{"formula": "Ca2MgPt2", "case": "(100) film, t ≈ 9 Å, outermost Ca atoms replaced with Ba", "xc": "HISS", "remark": "doubtful", "average DOS within approximately ±0.2 eV of the Fermi level [states/eV per atom]": 0.397}
{"formula": "B-type yttria", "case": "Ge substituting for O (Ge_{O}) (site 3 of 5), substituted fraction x = 1/27", "xc": "HSE06", "remark": "doubtful: the result may have an error that comes from the set-up or the analysis", "avg. dopant–NN distance (4 neighbors) [Å]": 2.677}
{"formula": "Pu4O4I3Cl", "sg": "#107", "xc": "PBEsol", "remark": "doubtful: the cell and its end members may not have kept one structure", "mixing energy relative to PuOCl and PuOI in the P4/nmm structure [meV/atom]": 13.70}
{"formula": "Ba3Au2In7", "sg": "#166", "case": "Ga substituting for Au (Ga_{Au}), 25% Ga doping", "xc": "r²SCAN", "cell parameter a [Å]": 6.395, "c-axis length [Å]": 28.94, "avg. dopant–NN distance (6 neighbors) [Å]": 2.889, "ΔV/V (per-atom volumes) [%]": 0.453}
{"formula": "SrAu4CuGa2", "sg": "#166", "case": "Ag substituting for Cu (Ag_{Cu}), substituted fraction x = 1/4", "xc": "PBEsol", "average DOS within approximately ±0.4 eV of the Fermi level [states/eV per atom]": 0.355}
{"formula": "TaMoS3Te", "sg": "#10", "case": "In substituting for Mo (In_{Mo}), substituted fraction x = 1/4", "xc": "HISS", "average DOS within approximately ±0.4 eV of the Fermi level [states/eV per atom]": 0.237}
{"formula": "LaRhSn2", "sg": "#11", "xc": "r²SCAN", "average DOS within approximately ±0.4 eV of the Fermi level [states/eV per atom]": 0.394}
{"formula": "DyTl", "sg": "#221", "xc": "HSEsol", "theoretical band gap [eV]": 0.00}
{"formula": "ZrS", "case": "(100) film, about 9 Å thick, with Te for the outermost S", "xc": "r²SCAN", "average DOS within approximately ±0.2 eV of the Fermi level [states/eV per atom]": 0.682}
{"formula": "RbKAgP", "sg": "P21/m", "xc": "HSE06", "cell parameter a [Å]": 6.319, "cell length b [Å]": 6.088, "c-axis length [Å]": 6.514, "crystal density [g cm⁻³]": 3.610, "mean nearest-neighbor separation [Å]": 2.932, "average distance from P to its 2 nearest neighbors [Å]": 2.451}
{"formula": "In4AsPSb2", "sg": "I-4", "xc": "LDA", "mean atomic volume [Å3/atom]": 29.3}
{"formula": "Sr4PdZn3", "sg": "Pmm2", "case": "Au substituting for Zn (site 3 of 3), 1 in 12", "xc": "r²SCAN", "average DOS within approximately ±0.4 eV of the Fermi level [states/eV per atom]": 0.653}